Simulation summary

crystal & space group & case & method & remark & result \\
\hline
monoclinic Hg3SeTe2 & Cm & - & PET-MAD-S 1.6 (machine-learned potential) & - & volume 33.6 Å³/atom \\
(100)-oriented tetragonal Nb6RhW surface & I4/mmm & 6.8 Å film & HSE06 & - & work function 4.45 eV \\
monoclinic MoO6Sr3 & P21/c & Se dopant on an O site (Se_{O}) (site 3 of 3), 1 in 24 & HSE06 & - & computed max. energy gap near EF 3.014 eV; computed highest occupied to lowest unoccupied eigenvalue gap 3.014 eV \\
monoclinic GeSi13 & Cm & neutral Ge self-interstitial (Ge_{i}), 28-atom cell, Ge-rich & PBEsol & - & energy of formation 3.32 eV \\
(100)-oriented tetragonal MnO6Sr2Te surface & I4/m & 5.6 Å film & HISS & not the ground state & CBM depth below vacuum 3.88 eV \\
monoclinic As2BGa3N2 & Cm & neutral As vacancy defect (v_{As}) (next to 2 B and 2 Ga), 32-atom cell, from the pure elements & r2SCAN+D3(BJ) & - & energy of formation 2.64 eV \\
Cr3Si & Pm-3n & Pd substituting for Cr, 1 in 24 & MACE-MPA-0 (machine-learned potential) & - & substitution energy 1.01 eV \\
tetragonal VOF (vanadium(III) oxyfluoride) & P41212 & neutral F vacancy defect (Va_{F}), 24-atom cell & HSE06 & - & computed max. energy gap near EF 1.395 eV; computed highest occupied to lowest unoccupied eigenvalue gap 1.395 eV; total spin moment per cell 17 μB; maximum spin magnetic moment on a single atom 1.758 μB \\